Calculated properties

With DFT (r2SCAN), we obtain for tungsten trioxide in P212121 an elastic constant (C11) of 84.7 GPa, an elastic constant (C12) of -7.0 GPa, an elastic constant (C13) of 3.5 GPa, an elastic constant (C22) of 152 GPa, an elastic constant (C23) of 45.6 GPa and an elastic constant (C33) of 92.1 GPa.
Calculations on Ba4PdP2 in I-42d with r2SCAN+rVV10 and r2SCAN yield an elastic constant (C11) of 72.5 GPa, an elastic constant (C12) of 16.2 GPa, an elastic constant (C13) of 15.8 GPa, an elastic constant (C33) of 66.6 GPa, an elastic constant (C44) of 15.6 GPa and an elastic constant (C66) of 13.8 GPa.
With r2SCAN+rVV10 and r2SCAN, we obtain for W3MoSe4S4 in P-6m2 an elastic constant (C11) of 225 GPa, an elastic constant (C12) of 51.0 GPa, an elastic constant (C13) of 10.5 GPa, an elastic constant (C33) of 48.7 GPa and an elastic constant (C44) of 16.0 GPa.
With r2SCAN+rVV10 and r2SCAN, we obtain for barium oxychloride in P63mc an elastic constant (C11) of 59.9 GPa, an elastic constant (C12) of 32.0 GPa, an elastic constant (C13) of 25.5 GPa, an elastic constant (C33) of 40.0 GPa and an elastic constant (C44) of 13.0 GPa.